First-principles data

| Formula | Space group | Method | Result |
|---|---|---|---|
| PdIrF6 | R-3 | r2SCAN | average net Bader charge per Pd atom 1.36 e; average net Bader charge per Ir atom 2.20 e; average net Bader charge per F atom -0.59 e |
| DyK3O7Si2 | P6_3/mcm, #193 | r2SCAN | average net Bader charge per K atom 0.85 e; average net Bader charge per Dy atom 2.26 e; average net Bader charge per Si atom 3.31 e; average net Bader charge per O atom -1.63 e |
| At4CaLi2 | C2/m, #12 | r2SCAN+rVV10 | average net Bader charge per Li atom 0.90 e; average net Bader charge per Ca atom 1.49 e; average net Bader charge per At atom -0.82 e |
| C20H36N2O4 | P-1 | r2SCAN+rVV10 | average net Bader charge per C atom 0.29 e; average net Bader charge per H atom 0.05 e; average net Bader charge per O atom -1.25 e; average net Bader charge per N atom -1.31 e |
| AuBr6CuK2 | I4/mmm, #139 | r2SCAN+rVV10 | average net Bader charge per K atom 0.89 e; average net Bader charge per Cu atom 0.68 e; average net Bader charge per Au atom 0.47 e; average net Bader charge per Br atom -0.49 e |
| Cs2Cu2HfSe4 | C222, #21 | r2SCAN+rVV10 | average net Bader charge per Cs atom 0.78 e; average net Bader charge per Cu atom 0.31 e; average net Bader charge per Hf atom 1.87 e; average net Bader charge per Se atom -1.01 e |
| As2NaO8Pa | I-4m2, #119 | r2SCAN | average net Bader charge per Na atom 0.90 e; average net Bader charge per Pa atom 3.13 e; average net Bader charge per As atom 2.84 e; average net Bader charge per O atom -1.21 e |
| SrPdCu2Ga | Imm2 | r2SCAN | average net Bader charge per Sr atom 1.40 e; average net Bader charge per Pd atom -0.78 e; average net Bader charge per Cu atom -0.30 e; average net Bader charge per Ga atom -0.03 e |
| Fe3Pt4V2 | C2/m, #12 | r2SCAN | average net Bader charge per V atom 1.19 e; average net Bader charge per Fe atom 0.51 e; average net Bader charge per Pt atom -0.98 e |
| Ta2O3(SO3)2 | P21/c | r2SCAN | average net Bader charge per Ta atom 3.09 e; average net Bader charge per S atom 2.70 e; average net Bader charge per O atom -1.29 e |
| As3Sc5 | Pnma, #62 | r2SCAN | average net Bader charge per Sc atom 1.32 e; average net Bader charge per As atom -2.10 e |
| Pt3Sn4Y2Zn | P-4m2, #115 | r2SCAN | average net Bader charge per Y atom 1.78 e; average net Bader charge per Pt atom -1.54 e; average net Bader charge per Zn atom 0.09 e; average net Bader charge per Sn atom 0.24 e |